DFT results

bare amorphous InGaZnO4 substrate, Zn atom (in C2H5Zn; bonded to C, and to 2 O of the surface) of reacted ZnEt2 (split into C2H5Zn (on O) and C2H5 (on In)), coverage 0.86 per nm²; PBEsol ΔSCF on r2SCAN+rVV10 geometries (remark: not checked against measurements; one small patch, and a learned potential made the glass; other products may be lower); core-level Zn 2p3/2 binding-energy shift (relative to Zn bonded to 2 C in gaseous ZnEt2): -1.27 eV
hydroxylated wurtzite ZnO(0001) with a bridging OH density of 5.6 × 10¹⁴ cm⁻², surface Zn atom (bonded to 4 O; 1.2 Å below the adsorbate-free surface's top heavy atom; one of 3 alike) beside the adsorbed product of the step O-H* + InMe3 → O-InMe2* + CH4, coverage 0.92 per nm²; HSE06 ΔSCF on r2SCAN+rVV10 geometries (remark: its lab check passed, but had no case like this; the slab has an unscreened polarization field; the slab's own field lowers the top's lines by roughly 0.2 eV against the substrate's; the product may have lower forms); Zn 2p3/2 BE shift from the substrate signal: 0.69 eV